Calculated properties

With r2SCAN+rVV10, we obtain for glassy Si0.82Zr0.18O2 (remark: a learned potential made the glass) a density of 2.695 g/cm³, a Young's modulus of 65.0 GPa, a mean coordination of the cations of 4.19, a mean bond length of 1.705 Å and a formation energy of -3.06 eV/atom. Calculations on amorphous Ga39Sn39In22 oxide with r2SCAN+rVV10 (remark: a learned potential made the glass) yield a density of 6.265 g/cm³, a Young's modulus of 129 GPa, a mean coordination of the cations of 5.33, a mean bond length of 2.028 Å and a formation energy of -1.85 eV/atom. With r2SCAN+rVV10, we obtain for glassy Si0.28La0.27Al0.23B0.22O1.64 (remark: a learned potential made the glass) a density of 3.798 g/cm³, a Young's modulus of 74.3 GPa, a mean coordination of the cations of 4.87, a mean bond length of 2.021 Å and a formation energy of -3.19 eV/atom. With r2SCAN+rVV10, we obtain for amorphous Al69Li24Si7 oxide (remark: a learned potential made the glass) a density of 2.793 g/cm³, a Young's modulus of 120 GPa, a mean coordination of the cations of 4.22, a mean bond length of 1.824 Å and a formation energy of -3.06 eV/atom. With r2SCAN+rVV10, we obtain for glassy Ge14S49Sb37 (remark: a learned potential made the glass) a density of 4.233 g/cm³, a Young's modulus of 23.9 GPa, a mean coordination of 2.68, a mean bond length of 2.505 Å and a formation energy of -0.148 eV/atom. Calculations on glassy S27Sb13Se23Te37 with r2SCAN+rVV10 (remark: a learned potential made the glass) yield a density of 4.747 g/cm³, a Young's modulus of 17.6 GPa, a mean bond length of 2.574 Å and a formation energy of 0.0234 eV/atom. Calculations on glassy Si0.79Ba0.21OxNy (N/(N+O) = 0.64) with r2SCAN+rVV10 (remark: a learned potential made the glass) yield a density of 3.530 g/cm³, a Young's modulus of 107 GPa, a mean coordination of the cations of 4.74, a mean bond length of 2.119 Å and a formation energy of -1.80 eV/atom. Calculations on glassy Hf0.52Zr0.29Al0.19O1.905 with r2SCAN+rVV10 (remark: a learned potential made the glass) yield a density of 7.290 g/cm³, a Young's modulus of 138 GPa, a mean coordination of the cations of 6.04, a mean bond length of 2.066 Å and a formation energy of -3.61 eV/atom. Calculations on glassy La0.87Si0.13O1.565 with r2SCAN+rVV10 (remark: a learned potential made the glass) yield a density of 5.938 g/cm³, a Young's modulus of 78.2 GPa, a mean coordination of the cations of 6.28, a mean bond length of 2.401 Å and a formation energy of -3.62 eV/atom. With r2SCAN+rVV10, we obtain for glassy In0.86Sn0.14O1.57 (remark: a learned potential made the glass) a density of 6.897 g/cm³, a Young's modulus of 112 GPa, a mean coordination of the cations of 5.78, a mean bond length of 2.156 Å and a formation energy of -1.78 eV/atom. With a learned potential, we obtain for glassy Al0.38Si0.33Y0.29O1.665 a density of 3.429 g/cm³, a number density of 76.50 atoms/nm³ and a mean coordination of the cations of 4.87. With r2SCAN, we obtain for amorphous Co66Y20Hf14 (remark: a learned potential made the glass) a density of 8.473 g/cm³, a mean coordination of 12.1, a mean bond length of 2.811 Å and a formation energy of -0.0284 eV/atom. Calculations on glassy Ta0.75Zr0.19Nb0.06O2.405 with r2SCAN+rVV10 (remark: a learned potential made the glass) yield a density of 6.879 g/cm³, a Young's modulus of 93.3 GPa, a mean coordination of the cations of 5.75, a mean bond length of 1.994 Å and a formation energy of -3.12 eV/atom. With a learned potential, we obtain for amorphous Si36Sc28Al26Ti10 oxide a density of 2.886 g/cm³, a number density of 76.31 atoms/nm³ and a mean coordination of the cations of 4.662. Calculations on glassy Ta0.65Al0.35O2.15 with r2SCAN+rVV10 (remark: a learned potential made the glass) yield a density of 6.472 g/cm³, a Young's modulus of 97.6 GPa, a mean coordination of the cations of 5.17, a mean bond length of 1.903 Å and a formation energy of -3.07 eV/atom. With r2SCAN, we obtain for melt-quenched amorphous Al12Ta26W62 (remark: a learned potential made the glass) a density of 16.21 g/cm³, a mean coordination of 12.6, a mean bond length of 2.895 Å and a formation energy of 0.249 eV/atom. With r2SCAN+rVV10, we obtain for amorphous In58Sn26Zn16 oxide (remark: a learned potential made the glass) a density of 6.664 g/cm³, a Young's modulus of 113 GPa, a mean coordination of the cations of 5.50, a mean bond length of 2.112 Å and a formation energy of -1.75 eV/atom. With r2SCAN+rVV10, we obtain for amorphous La31Te69 oxide (remark: a learned potential made the glass) a density of 5.627 g/cm³, a Young's modulus of 46.8 GPa, a mean coordination of the cations of 4.97, a mean bond length of 2.216 Å and a formation energy of -1.90 eV/atom. Calculations on amorphous Si78B22 oxynitride with 11% N with r2SCAN+rVV10 (remark: a learned potential made the glass) yield a density of 2.170 g/cm³, a Young's modulus of 63.7 GPa, a mean coordination of the cations of 3.77, a mean bond length of 1.594 Å and a formation energy of -2.63 eV/atom. With r2SCAN+rVV10, we obtain for amorphous Si67P17Li16 oxide (remark: a learned potential made the glass) a density of 2.232 g/cm³, a Young's modulus of 53.6 GPa, a mean coordination of the cations of 3.97, a mean bond length of 1.657 Å and a formation energy of -2.79 eV/atom. With r2SCAN, we obtain for melt-quenched amorphous B13Co22Fe55Mo10 (remark: a learned potential made the glass) a density of 8.036 g/cm³, a mean coordination of 12.3, a mean bond length of 2.528 Å and a formation energy of 0.105 eV/atom. With r2SCAN+rVV10, we obtain for glassy As36Se24Te40 (remark: a learned potential made the glass) a density of 5.056 g/cm³, a Young's modulus of 15.5 GPa, a mean coordination of 2.41, a mean bond length of 2.578 Å and a formation energy of 0.0618 eV/atom. Calculations on amorphous Hf56Y44 oxide with r2SCAN+rVV10 (remark: a learned potential made the glass) yield a density of 7.691 g/cm³, a Young's modulus of 130 GPa, a mean coordination of the cations of 6.45, a mean bond length of 2.195 Å and a formation energy of -3.80 eV/atom. Calculations on amorphous La38Al30Ge17Nb15 oxide with r2SCAN+rVV10 (remark: a learned potential made the glass) yield a density of 5.082 g/cm³, a Young's modulus of 91.9 GPa, a mean coordination of the cations of 5.73, a mean bond length of 2.176 Å and a formation energy of -3.14 eV/atom.